NiGeSe$_{3}$ in C2/m, No. 12 by hybrid DFT (HSE06) → calculated smallest direct gap 1.81 eV, bandgap calculated with spin–orbit coupling (SOC) 1.78 eV
K2ZnCl4 in Pnma by r2SCAN+rVV10 → average atomic basin volume of potassium from Bader analysis 21.7 Å^3, average atomic basin volume of zinc from Bader analysis 12.2 Å^3, average atomic basin volume of chlorine from Bader analysis 33.8 Å^3
C5H3N2S2 in P21 by r2SCAN+rVV10 → C 2p orbital occupancy per atom 2.5, occupied C 2p band center relative to the valence band maximum -6.41 eV, H 1s orbital occupancy per atom 0.6, occupied H 1s band center relative to the valence band maximum -7.26 eV, N 2p orbital occupancy per atom 3.3, occupied N 2p band center relative to the valence band maximum -4.82 eV
CmS$_{2}$ in P2$_{1}$/c, No. 14 by DFT (r2SCAN) → cell volume per atom 21.3 Å³/atom
CsTlSiTe$_{3}$ in C2/m, No. 12 by r2SCAN+rVV10 → distance to the convex hull 8 meV atom⁻¹, cohesion energy 3.13 eV/atom, theoretical density 5.39 g cm⁻³, ΔE$_{f}$ with SOC -0.531 eV/atom
Rb$_{2}$PbGeBr$_{6}$ in P2$_{1}$/c, No. 14 by r2SCAN+rVV10 → EFG tensor eigenvalue V$_{zz}$ for Ge 0.61 ×10²¹ V/m², electric field gradient asymmetry η at the germanium nucleus 0.35, absolute value of eQV_zz/h at the germanium nucleus 2.89 MHz, highest zero-field quadrupole resonance frequency of the Ge nuclei 0.476 MHz
Y$_{2}$GeTe in R$\bar{3}$m, No. 166 by r2SCAN+rVV10 (remark: metallic, and in good metals electrons carry most of the heat) → bulk modulus divided by modulus of rigidity 1.51, longitudinal wave velocity 4.65 km/s, v$_{t}$ 2.76 km/s, v$_{m}$ 3.06 km/s, Debye temperature (Θ$_{D}$) 302 K, minimum lattice thermal conductivity 0.62 W/(m K)
BiAlO3 in Pnma by DFT (r2SCAN) → average net Bader charge per Bi atom 1.98 e, average net Bader charge per Al atom 2.59 e, average net Bader charge per O atom -1.53 e
potassium ytterbium cadmium arsenide K$_{2}$YbCdAs$_{2}$ in P$\bar{4}$m2, No. 115 by r2SCAN+rVV10 shifted to the HSE06 gap → refractive index at 589 nm (E ⊥ c) 2.59, RI at 589 nm (along c) 2.52
Cu$_{4}$SiP$_{8}$ in I4$_{1}$/a, No. 88 by DFT (r2SCAN) → in-plane (ab) electron effective mass 0.46 mₑ, electron effective mass m$_{e}$* along the c direction 0.40 mₑ
calcium gold silicide Ca$_{5}$AuSi$_{2}$ in I4/mcm, No. 140 by DFT (r2SCAN) → optical dielectric constant (real part, 633 nm) 3.1, ε″(633 nm) 12
intermetallic FeCo$_{3}$ in P2/m, No. 10 by DFT (r2SCAN) → Fe 3d orbital occupancy per atom 6.7, occupied Fe 3d band centre relative to E$_{F}$ -3.27 eV, Co 3d orbital occupancy per atom 7.7, occupied Co 3d band centre relative to E$_{F}$ -3.21 eV